acid hydrolysis of the Si–O bond in SiF3-OPO(OH)2 (a cluster model of phosphosilicate glass) by H3O⁺ in aqueous solution, associative pathway, 3 additional explicit waters, etchant concentration 1 mol/L
functional: PBE0-D3(BJ)/SMD//B3LYP-D4
remark: this method missed its lab check; probably too high, as the hydronium must stay beside the bond
ΔG for forming the first intermediate, an adduct, from the separate reactants at 25 °C: 4.7 kJ/mol

the aqueous cleavage of the Si-O bond of SiF3-OB(OH)2 (a cluster model of borosilicate glass) by H3PO4, 3 further explicit waters, etchant at 1 mol/L, associative path
functional: ωB97M-V/C-PCM//B3LYP-D4
remark: this method missed its lab check
ΔG for forming the first intermediate, an adduct, from the separate reactants at 25 °C: -0.9 kJ/mol

aqueous cleavage of the Si-O bond of Si(OH)3-OH by HF2⁻ with NH4⁺, 3 more waters included explicitly, 1 mol dm⁻³ etchant with its components already associated, proceeds associatively
functional: ωB97M-V/SMD//B3LYP-D4
remark: this method missed its lab check
ΔG for forming the first intermediate, an adduct, from the separate reactants at 25 °C: 29.5 kJ/mol

the aqueous cleavage of the Si-O bond of Si(OSiH3)2F-OSiH3 (a cluster model of SiO2) by acid hydrolysis with H3O⁺, 3 further explicit waters, etchant at 1 mol/L, associative path
functional: r2SCAN-D4/SMD//B3LYP-D4
remark: this method missed its lab check; probably too high, as the hydronium must stay beside the bond
ΔG for forming the first intermediate, an adduct, from the separate reactants at 25 °C: 70.7 kJ/mol
ΔG(separated reactants → TS2) at 25 °C with 2 H transfers in TS2: 82.5 kJ/mol
relative Gibbs energy of the adduct INT2 (25 °C, separated reactants as zero): 78.0 kJ/mol
Gibbs energy ΔG at 25 °C of the third intermediate (an adduct) referenced to infinitely separated reactants: 79.5 kJ/mol

Si(NH2)3-NH2 + H3O⁺ acid hydrolysis reaction in water (Si–N cleavage, silicon nitride cluster model), associative pathway, 4 additional explicit waters, etchant concentration 1 mol/L
functional: LC-ωPBE-D3(BJ)/SMD//B3LYP-D4
remark: this method missed its lab check; a structure keeps a stray imaginary mode
ΔG for forming the first intermediate, an adduct, from the separate reactants at 25 °C: -34.5 kJ/mol

rupture of the Si–N linkage of SiF3–N(SiH3)2 (a molecular model of silicon nitride) on reaction with the F⁻ ion in water, associative pathway, 2 additional explicit waters, etchant concentration 1 mol/L
functional: ωB97M-V/SMD//B3LYP-D4
remark: this method missed its lab check
ΔG for forming the first intermediate, an adduct, from the separate reactants at 25 °C: -48.5 kJ/mol
free energy of the second transition state (formation of the Si–O bond) relative to the isolated reactants at 25 °C: -25.0 kJ/mol
relative Gibbs energy of the adduct INT2 (25 °C, separated reactants as zero): -30.9 kJ/mol
TS3 Gibbs energy vs. free reactants (2 H transfers, 25 °C): 10.6 kJ/mol
Gibbs energy ΔG at 25 °C of the third intermediate (an adduct) referenced to infinitely separated reactants: -50.9 kJ/mol
ΔG‡ of TS4 (Si–N bond scission) measured from the separated reactants at 25 °C: -47.9 kJ/mol